| Crystal | Symmetry | Theory | Result |
|---|---|---|---|
| triclinic Cu10MgO26P6 | P-1, #2 | HSE06 | calculated smallest valence-to-conduction band separation at the same k-point 3.70 eV |
| monoclinic In5Au4La | C2/m, #12 | r2SCAN | In 5s orbital occupancy per atom 1.3; indium 5s band centre (filled states only, Fermi level at zero) -5.42 eV; In 5p orbital occupancy per atom 2.0; indium 5p band centre (filled states only, Fermi level at zero) -3.15 eV |
| monoclinic ScY2Ca3Te6 | C2/m, #12 | r2SCAN+rVV10 | absorption cross section per particle volume (C_abs/V) for a small sphere immersed in water, 400 to 700 nm 7.3 μm²/μm³; absorption cross section per particle volume (C_abs/V) for a small sphere immersed in water, 700 to 1350 nm 22 μm²/μm³ |
| tetragonal In2PtBaGe | I4mm, #107 | r2SCAN | Ba 5p orbital occupancy per atom 5.9; barium 5p band centre (filled states only, Fermi level at zero) -13.55 eV; Pt 5d orbital occupancy per atom 9.1; platinum 5d band centre (filled states only, Fermi level at zero) -3.23 eV; In 5s orbital occupancy per atom 1.2; indium 5s band centre (filled states only, Fermi level at zero) -5.43 eV |